Calculations on YB₂C₂ (101) (space group No. 140) (slab thickness = 6.4 Å) with HSE06 hybrid DFT yield a density of electronic states g(E) within roughly 0.2 eV on either side of the Fermi level of 0.279 states/eV per atom.